First-principles data

Formula & System & Theory & Remark & Result \\
\hline
bond-breaking step HCOOH* → HCOO* + H* on oxygen-precovered ruthenium (0001), 9.8 O nm⁻² & simulation cell of 1.02 nm² in the surface plane & rev-vdW-DF2 & this method missed its lab check on clean surfaces' barriers & activation barrier from the adsorbed reactant 0.71 eV; reverse activation barrier from the separately adsorbed products 1.06 eV; energy of the transition state less that on the clean surface, both relative to the gas 0.32 eV \\
the reaction HCOOH* → COOH* + H* on Ir(111) precovered with 1.9 hfac per nm² & 1.61 nm² cell, hfac: hexafluoroacetylacetonate & rev-vdW-DF2 & this method missed its lab check on clean surfaces' barriers & activation barrier from the adsorbed reactant 0.69 eV; reverse activation barrier from the separately adsorbed products 1.22 eV \\
bond-breaking step CH3CH2I* → C2H5* + I* on chlorine-precovered rhodium (111), 6.0 Cl nm⁻² & simulation cell of 1.01 nm² in the surface plane & RPBE//rev-vdW-DF2 & - & activation barrier from the adsorbed reactant 1.14 eV; reverse activation barrier from the separately adsorbed products 1.49 eV; energy of the transition state less that on the clean surface, both relative to the gas 0.95 eV \\
elementary step Hf(HBr)(NH2)Br3* → Hf(NH2)Br3* + HBr* on HfN(100) with mixed Hf/N termination & - & rev-vdW-DF2 & this method missed its lab check; freeing the products takes more than this barrier; a reactant or product has no intact minimum & activation barrier from the adsorbed reactant 0.17 eV \\
cleavage of adsorbed cyclo[CH(SiI)CHCHCHCH] into adsorbed cyclopentadienyl and adsorbed SiI on the Si-terminated Mo5Si3(110) surface & - & RPBE//rev-vdW-DF2 & a bond is so stretched that an adsorbate may be little more than its pieces; the barrier may be far too high, as the path may not begin at the reactant's lowest pose & activation barrier from the adsorbed reactant 0.41 eV \\
SiICH2CHCH2(ads) → CH2CHCH2(ads) + SiI(ads) on NiSi(010) (Ni–Si termination, axis order b < a < c) & - & rev-vdW-DF2 & this method missed its lab check; the saddle has no imaginary mode on a rigid slab; the barrier may be too low, as DFT didn't follow the whole path & activation barrier from the adsorbed reactant 1.05 eV \\
bond-breaking step Si2H6* → SiH3SiH2* + H* on fluorine-precovered molybdenum (321), 10.8 F nm⁻² & simulation cell of 1.11 nm² in the surface plane & rev-vdW-DF2 & this method missed its lab check on clean surfaces' barriers; an adsorbate has partly split; an adsorbed state may be short-lived; it may split as it lands; the saddle is mainly another motion than the bond's breaking & activation barrier from the adsorbed reactant 0.08 eV \\
Al(CH3)F* → Al(CH3)* + F* on the Al-terminated NiAl(100) surface & - & r²SCAN+rVV10//rev-vdW-DF2 & the same calculation in rev-vdW-DF2 missed its lab check & activation barrier from the adsorbed reactant 0.51 eV \\
N2* ⟶ 2 N* on Ni2Al3(10-11) with Al termination & - & optB88-vdW//rev-vdW-DF2 & the same calculation in rev-vdW-DF2 missed its lab check & activation barrier from the adsorbed reactant 1.05 eV; energy of the transition state relative to the gas-phase reactant -0.30 eV \\
the reaction SiCl4* → SiCl3* + Cl* on Si-terminated CoSi2(111) precovered with 3.4 acac per nm² & 1.49 nm² cell, acac: acetylacetonate & RPBE//rev-vdW-DF2 & the surface itself rearranges; the layer rearranges into a lower form than its reference; the layer has a lower arrangement that the search missed; the barrier may be too high, as the path starts above the reactants' lowest state; counts from the reactant's rearranged layer; the top may be too high, as its layer is in a higher form than the reactant's; the barrier may be too low, as DFT didn't follow the whole path; the reactant is unbound in this method, so this means little & activation barrier from the adsorbed reactant 1.90 eV \\
reaction HI* → H* + I* on Al/Cu-terminated η2-CuAl(001) (axes b < c < a) & - & rev-vdW-DF2 & this method missed its lab check; the saddle is mainly another motion than the bond's breaking & activation barrier from the adsorbed reactant 0.07 eV; energy of the transition state relative to the gas-phase reactant -0.31 eV \\
reaction Ti(CH3CH(CH3)O)3* → TiO(CH3CH(CH3)O)2* + CH3CHCH3* on N/Ti-terminated TiN(100) & - & r²SCAN+rVV10//rev-vdW-DF2 & the same calculation in rev-vdW-DF2 missed its lab check & activation barrier from the adsorbed reactant 0.75 eV \\
reaction AlCpI2* → AlCpI* + I* on Al-terminated D023-ZrAl3(110) & - & optB88-vdW//rev-vdW-DF2 & the same calculation in rev-vdW-DF2 missed its lab check & activation barrier from the adsorbed reactant 0.07 eV; energy of the transition state relative to the gas-phase reactant -2.40 eV \\
the reaction CH2C(C)CH* → CH2CC* + CH* on Al/Ru-terminated RuAl(110) & - & optB88-vdW//rev-vdW-DF2 & the same calculation in rev-vdW-DF2 missed its lab check & activation barrier from the adsorbed reactant 0.44 eV \\
reaction Cu(dmap)2* → Cu(dmap)* + dmap* on Al-terminated θ-CuAl2(001) precovered with 16.4 H per nm² & 1.83 nm² cell, dmap: 1-dimethylamino-2-propoxide & RPBE//rev-vdW-DF2 & the surface itself rearranges; a bond is so stretched that an adsorbate may be little more than its pieces; the layer rearranges into a higher form than its reference, and a lower one may exist; an adsorbed state may be short-lived; it may split as it lands; may include a further rebuilding of the surface; the top lies below the separated reactants or products & activation barrier from the adsorbed reactant -0.20 eV \\
reaction Zr(MeCp)2* → Zr(cyclo[C(CH2)CHCHCHCH])(MeCp)* + H* on Si-terminated ZrSi2(021) (axes c < a < b) & - & r²SCAN+rVV10//rev-vdW-DF2 & the same calculation in rev-vdW-DF2 missed its lab check & activation barrier from the adsorbed reactant 1.31 eV \\